| Compound | Symmetry | Case | Theory | Remark | Result |
|---|---|---|---|---|---|
| SiC | P63mc | P on Si's site at the single Shockley stacking fault (4,2) on (0001), 6H polytype, Zhdanov numbers counted towards the Si face, charge +1 | r²SCAN | not checked against measurements | segregation energy (on the site nearest the fault plane, negative if bound, from the side of the polar fault on which the guest's energy is lower) 0.059 eV; segregation energy (on the lowest site near the fault, negative if bound, from the side of the polar fault on which the guest's energy is lower) 0.016 eV |
| hexagonal Ru | P6_3/mmc, No. 194 | substitutional Li solute on the Ru site at the (0001) growth fault (I1) | RPBE on r²SCAN geometries | not checked against measurements; the reference site may not be converged | segregation energy (on the site nearest the fault plane, negative if bound) -0.204 eV; segregation energy (on the lowest site near the fault, negative if bound) -0.199 eV |